Computed values

According to DFT-r2SCAN, La₂LuSbO₇ (space group Imma) has a minimum Sb–O interatomic distance of 1.98 Å, a minimum Lu–O interatomic distance of 2.20 Å and a minimum La–O interatomic distance of 2.31 Å. At the r2SCAN+rVV10 level, Y4GeTe3 (space group Cmmm) shows a stiffness coefficient c11 of 115 GPa, a stiffness coefficient c12 of 21.4 GPa, a stiffness coefficient c13 of 62.7 GPa, a stiffness coefficient c22 of 157 GPa, a stiffness coefficient c23 of 19.5 GPa and a stiffness coefficient c33 of 120 GPa.